With r2SCAN, we obtain for K₂ZrO₄ in P1̄, triclinic a formation energy per atom of -2.33 eV per atom.